Computed values

Au₂AgSn in P4/mmm, tetragonal, Cd dopant on an Ag site, on 1 of 8 sublattice sites / TM / near-Fermi-level density of states (DOS, window half-width ≈ 0.4 eV): 0.301 states/eV per atom
Na₂PtI₆ in R3̄, rhombohedral, free-standing 2D crystal, 1 layer thick / r2SCAN+D3(BJ) / ΔH_f: -0.93 eV per atom
Hf₂CoSn in P2₁/m, monoclinic / SevenNet-0 (machine-learned potential) (remark: doubtful: it relaxed to a cell whose proportions differ from the given one's by over 8%) / G_VRH: 18.57 GPa / E_Hill: 52.41 GPa / ν (Hill average): 0.411 / longitudinal wave velocity of the polycrystalline aggregate: 3.323 km s⁻¹ / isotropic aggregate V_S: 1.291 km s⁻¹ / Debye temperature Θ_D from the average sound velocity: 160.8 K
α-FeSi₂, Be dopant on a Fe site, on 1 of 8 sublattice sites / DFT (PBEsol) / near-Fermi-level density of states (DOS, window half-width ≈ 0.4 eV): 0.398 states/eV per atom
V3CrSe8 in R-3m, sheet, 2 layers / rVV10 / cleavage energy: 0.47 J m-2
Y2RuIn3 in P63/mmc, (10-10) surface, 10.0 Å film / HSE06 hybrid DFT (remark: doubtful: it includes the strain energy of another functional's geometry) / specific surface energy: 1.07 J m-2
Pd₄Au₂Ag in P1, triclinic, neutral H interstitial, pure-element reservoirs, 28-atom supercell / PET-OMAD-S (machine-learned potential) / formation enthalpy: -0.24 eV
Mn₆BGe₂ in P6̄2m, hexagonal / r2SCAN meta-GGA / near-Fermi-level density of states (DOS, window half-width ≈ 0.4 eV): 0.479 states/eV per atom / spin polarization near the Fermi level: -34.36 % / largest local magnetic moment (spin contribution): 3.402 μB